First-principles data

WSi2 [I4/mmm], Hf migration by the vacancy mechanism, on W's site, paired with a vacancy of W; PBEsol on r2SCAN geometries (remark: the same calculation in r2SCAN missed its lab check; may not be converged with the cell's size; an upper bound); Q at fixed vacancy concentration: 6.72 eV
RuSi [Pm-3m], Os migration by the vacancy mechanism, starting from Os on Si's site and a vacancy of Si, whose lowest pair has Os moved to Ru's site; optB86b-vdW on r2SCAN geometries (remark: the same calculation in r2SCAN missed its lab check; may not be converged with the cell's size); Q at fixed vacancy concentration: 1.12 eV
hexagonal AlTa$_2$C [P6$_3$/mmc], vacancy-mediated silver diffusion, on Al's site, paired with a vacancy of Al; RPBE on r2SCAN geometries (remark: the same calculation in r2SCAN missed its lab check); Q at fixed vacancy concentration: 0.74 eV
RhAl [Pm-3m], Sn migration by the vacancy mechanism, starting from Sn on Rh's site and a vacancy of Rh, whose lowest pair has Sn moved to Al's site; optB86b-vdW on r2SCAN geometries (remark: the same calculation in r2SCAN missed its lab check; may not be converged with the cell's size; an upper bound); Q at fixed vacancy concentration: 2.87 eV
ZrN [Fm-3m], Ga migration by the vacancy mechanism, on N's site, paired with a vacancy of N; PBEsol on r2SCAN geometries (remark: the same calculation in r2SCAN missed its lab check); Q at fixed vacancy concentration: 3.03 eV
MoC [P-6m2], Fe migration by the vacancy mechanism, on Mo's site, paired with a vacancy of Mo; r²SCAN (remark: this method missed its lab check); Q at fixed vacancy concentration: 2.58 eV
orthorhombic zirconium disilicide [Cmcm], vacancy-mediated sodium diffusion, on Si's site, paired with a vacancy of Si, axes c < a < b; PBEsol on r2SCAN geometries (remark: the same calculation in r2SCAN missed its lab check); Q at fixed vacancy concentration: 1.17 eV
orthorhombic rhodium silicide [Pnma], vacancy-mediated zirconium diffusion, on Rh's site, paired with a vacancy of Rh, axes b < a < c; PBEsol on r2SCAN geometries (remark: the same calculation in r2SCAN missed its lab check; may not be converged with the cell's size; an upper bound); Q at fixed vacancy concentration: 2.28 eV
TiB2 [P6/mmm], Li migration by the vacancy mechanism, on Ti's site, paired with a vacancy of Ti; optB86b-vdW on r2SCAN geometries (remark: the same calculation in r2SCAN missed its lab check; may not be converged with the cell's size); Q at fixed vacancy concentration: 5.33 eV
RuTi [Pm-3m], Sc migration by the vacancy mechanism, on Ti's site, paired with a vacancy of Ti; optB86b-vdW on r2SCAN geometries (remark: the same calculation in r2SCAN missed its lab check; an upper bound); Q at fixed vacancy concentration: 2.62 eV
trigonal Al$_3$Ni$_2$ [P$\bar{3}$m1], vacancy-mediated gold diffusion, on Al's site, paired with a vacancy of Al; RPBE on r2SCAN geometries (remark: the same calculation in r2SCAN missed its lab check); Q at fixed vacancy concentration: 0.71 eV
cubic trimolybdenum silicide [Pm$\bar{3}$n], vacancy-mediated hafnium diffusion, on Mo's site, paired with a vacancy of Mo; PBEsol on r2SCAN geometries (remark: the same calculation in r2SCAN missed its lab check); Q at fixed vacancy concentration: 3.07 eV